First-principles data

compound  symmetry  case  functional  remark  result  experiment
Cd2STe  P3m1  -  DFT-PBEsol  -  length of lattice vector a 4.337 Å; c lattice constant 7.125 Å; D_calc 5.500 g cm⁻³; mean distance to the closest neighbouring atom 2.592 Å; shortest Cd–X distance (X in the first shell) 2.513 Å; maximum distance from Cd to its first-shell neighbors 2.804 Å  -
Ta₃SnS₆  #193  -0.8% biaxial strain parallel to (112̄0)  DFT-PBEsol  -  length of lattice vector a 5.699 Å; c lattice constant 14.38 Å; D_calc 6.971 g cm⁻³; mean distance to the closest neighbouring atom 2.488 Å; shortest Ta–X distance (X in the first shell) 2.451 Å; maximum distance from Ta to its first-shell neighbors 2.479 Å  -
Sn3GeS2Se6  P-3m1  -  PBE+D3(BJ)  -  length of lattice vector a 3.742 Å; c lattice constant 23.69 Å; D_calc 5.587 g cm⁻³; mean distance to the closest neighbouring atom 2.657 Å  -
TiNbCo₆  #194  -  DFT-PBE  -  length of lattice vector a 5.141 Å; c lattice constant 8.375 Å  -
TaNbN2  P-6  +1% uniaxial strain along [0001]  DFT-PBEsol  -  length of lattice vector a 5.173 Å; c lattice constant 5.838 Å; D_calc 11.11 g cm⁻³; mean distance to the closest neighbouring atom 2.073 Å; shortest Nb–X distance (X in the first shell) 2.161 Å; maximum distance from Nb to its first-shell neighbors 2.167 Å  -
TaNbNi6  Pmm2  -1.5% biaxial strain in the (100) plane  DFT-PBE  -  length of lattice vector a 4.302 Å; b lattice parameter 5.037 Å; c lattice constant 4.483 Å; D_calc 10.70 g cm⁻³; mean distance to the closest neighbouring atom 2.498 Å; shortest Ta–X distance (X in the first shell) 2.521 Å  -
BaCa₂Ti₃O₉  #65  +1.5% biaxial strain parallel to (100)  DFT-PBEsol  -  length of lattice vector a 5.465 Å; b lattice parameter 16.73 Å; c lattice constant 3.951 Å; D_calc 4.643 g cm⁻³; mean distance to the closest neighbouring atom 2.096 Å; shortest Ti–X distance (X in the first shell) 1.930 Å  -
Mg₃S₂Se  #156  under 4 GPa  DFT-PBE  -  length of lattice vector a 4.004 Å; c lattice constant 9.826 Å; D_calc 2.629 g cm⁻³; mean distance to the closest neighbouring atom 2.432 Å; average distance from the Mg site to its 4 nearest neighbors 2.454 Å  -
Ge₂BiSb₃Te₈  #6  -  DFT-PBEsol  -  length of lattice vector a 7.339 Å; b lattice parameter 4.269 Å; c lattice constant 13.39 Å; D_calc 7.011 g cm⁻³; mean distance to the closest neighbouring atom 2.941 Å; β (conventional cell) 100.7 degrees  -
MoReSe4  -  sheet, -1.6% uniaxial strain in its plane, at right angles to a shortest lattice vector  DFT-PBE  -  length of lattice vector a 3.255 Å; b lattice parameter 5.694 Å; mean distance to the closest neighbouring atom 2.521 Å; vertical distance between the top and bottom atoms 3.591 Å; shortest Mo–X distance (X in the first shell) 2.546 Å; maximum distance from Mo to its first-shell neighbors 2.591 Å  -
Ba2RhCrO5  Fmmm  -  PBE+U  -  length of lattice vector a 8.105 Å; b lattice parameter 8.306 Å; c lattice constant 16.61 Å  -
chalcopyrite copper indium diselenide  #122  -1% biaxial strain parallel to (001)  DFT-PBE  -  length of lattice vector a 5.811 Å; c lattice constant 11.96 Å; D_calc 5.533 g cm⁻³; mean distance to the closest neighbouring atom 2.494 Å; shortest Se–X distance (X in the first shell) 2.443 Å; maximum distance from Se to its first-shell neighbors 2.647 Å  unstrained CuInSe2 (I-42d): density = 5.75 g/cm³; unstrained CuInSe2 (tetragonal, I-42d): a = 5.782, c = 11.62 Å
HfSnSe₄  -  sheet  DFT-PBEsol  -  length of lattice vector a 3.713 Å; b lattice parameter 6.636 Å; mean distance to the closest neighbouring atom 2.675 Å; vertical distance between the top and bottom atoms 3.178 Å  -
CuNi₂O₄  #227  -  DFT-PBEsol  -  length of lattice vector a 8.097 Å; D_calc 6.130 g cm⁻³; mean distance to the closest neighbouring atom 1.923 Å  -
2H-WSSe  #186  -  PBE+D3(BJ)  -  length of lattice vector a 3.216 Å; c lattice constant 12.44 Å; D_calc 8.795 g cm⁻³; mean distance to the closest neighbouring atom 2.452 Å  -
CrCoCuGa  #99  under 12 GPa  DFT-PBE  -  length of lattice vector a 2.847 Å; c lattice constant 5.817 Å; D_calc 8.600 g cm⁻³; mean distance to the closest neighbouring atom 2.436 Å; average distance from the Co site to its 10 nearest neighbors 2.507 Å  -
Co₂Ni₂Cu  #166  +3% biaxial strain parallel to (0001)  DFT-PBEsol  -  length of lattice vector a 2.526 Å; c lattice constant 29.91 Å; D_calc 9.002 g cm⁻³; mean distance to the closest neighbouring atom 2.442 Å; shortest Ni–X distance (X in the first shell) 2.424 Å; maximum distance from Ni to its first-shell neighbors 2.526 Å  -
GaAl4P5  R3m  -  DFT-PBEsol  -  length of lattice vector a 3.865 Å; c lattice constant 47.31 Å; D_calc 2.707 g cm⁻³; mean distance to the closest neighbouring atom 2.365 Å; shortest Al–X distance (X in the first shell) 2.365 Å; maximum distance from Al to its first-shell neighbors 2.370 Å  -
V₆Ni₆B  #227  -  DFT-PBE  -  length of lattice vector a 10.69 Å  -
HfFe₆Si₆  #191  -  DFT-PBE  not the ground state  length of lattice vector a 4.894 Å; c lattice constant 7.767 Å; D_calc 7.032 g cm⁻³; mean distance to the closest neighbouring atom 2.421 Å  -
PdCoSe₂  #166  -1.2% biaxial strain parallel to (0001)  DFT-PBE  -  length of lattice vector a 3.349 Å; c lattice constant 22.57 Å; D_calc 7.346 g cm⁻³; mean distance to the closest neighbouring atom 2.370 Å; shortest Pd–X distance (X in the first shell) 2.419 Å; maximum distance from Pd to its first-shell neighbors 2.419 Å  -
ZrTa₆C₇  #166  -  DFT-PBEsol  -  length of lattice vector a 3.160 Å; c lattice constant 54.22 Å; D_calc 13.40 g cm⁻³; mean distance to the closest neighbouring atom 2.227 Å; shortest C–X distance (X in the first shell) 2.214 Å; maximum distance from C to its first-shell neighbors 2.302 Å  -
Ti3HfCN3  R3m  +1% biaxial strain in the (0001) plane  DFT-PBE  -  length of lattice vector a 3.117 Å; c lattice constant 29.86 Å; D_calc 7.458 g cm⁻³; mean distance to the closest neighbouring atom 2.172 Å; shortest C–X distance (X in the first shell) 2.170 Å; maximum distance from C to its first-shell neighbors 2.244 Å  -
PZT 50/50  #160  -  DFT (r2SCAN)  -  length of lattice vector a 5.735 Å; c lattice constant 14.25 Å; D_calc 7.974 g cm⁻³; mean distance to the closest neighbouring atom 2.053 Å; shortest Ti–X distance (X in the first shell) 1.889 Å; maximum distance from Ti to its first-shell neighbors 2.086 Å  -